DFT results

formula & space group & system & theory & remark & isotropic hyperfine parameter a for ¹¹B [MHz] & ¹¹B anisotropic hyperfine constant b (A∥ = a + 2b) [MHz] \\
\hline
BN & F-43m & Si on B's site next to a vacancy of N, charge -1, spin 1/2, about C1 symmetry, nucleus: B with 4 N at 1.54 to 1.57 Å, 2.48 Å from the atom with the most spin & HSE06 & in a test radical the isotropic part was over 25% off the all-electron value & 12.3 & 1.79 \\